DFT results

According to HSE, Ag$_3$InGa$_{20}$S$_{32}$ in I$\bar{4}$2m has a calculated band gap with SOC of 1.32 eV, a crystallographic density D$_x$ of 3.70 g cm⁻³ and a formation energy with respect to competing phases of 29 meV/atom.

At the r²SCAN level, Ga$_2$TeSe$_2$ in I4$_1$md shows a calculated E$_{gap}$ of 2.10 eV.

At the r²SCAN level, Sc$_2$RhGa$_8$ in P4/mmm shows a magnetic moment per atom of 0.00 Bohr magnetons per atom.

According to r²SCAN, Tb$_3$InS(103) surface in Pnma (remark: on (103), next to Tb) has an energy barrier for NH$_3$ dissociation from the molecularly adsorbed state (r²SCAN) of 0.68 eV, an E$_{FS}$(NH$_3$ dissociation, adjacent fragments, r²SCAN) of -3.37 eV and a NH$_3$ dissociation TS energy (r2SCAN) of -0.484 eV.

According to r²SCAN, Ho$_4$Pd$_3$AgAs$_4$ in Pm has an enthalpy of formation of -1.19 eV atom⁻¹.

At the r²SCAN level, ZrTa$_3$N$_6$ in Ia$\bar{3}$ shows a shear modulus of 108 GPa and a Young's modulus E of 287 GPa.

In the lab, Re (hexagonal close-packed, P63/mmc) shows a work function of 4.8 eV (Richardson value, thermionic emission). According to r²SCAN, Re(111) surface in Fm$\bar{3}$m has a WF of 5.17 eV.

At the r²SCAN level, DyRhBi in P$\bar{6}$2m shows an average volume per atom of 22.1 Å³ per atom.

According to band alignment (HSE06, as a correction to r²SCAN), YVO$_4$(100) surface in I4$_1$/amd has a ΔE$_c$ relative to InP (HSE06) of 0.03 eV, a HSE06 hole injection barrier from InP of 3.10 eV and a limiting band-offset barrier for carriers from InP at the most stable face (HSE06) of 0.03 eV.

According to HSE, CuPt-ordered Ga$_2$AsP in R3m has an enthalpy of formation of -0.47 eV atom⁻¹.

According to BEEF-vdW against the same mixture relaxed again, CoSbS in P2$_1$3 (compare: mixture) has an E(compound) − E(competing-phase mixture) in BEEF-vdW of -99 meV/atom.

At the r²SCAN level, Ti6Sn2N in P-3m1 (remark: the magnetic order is undecided) shows a magnetic moment per atom of 0.00 Bohr magnetons per atom.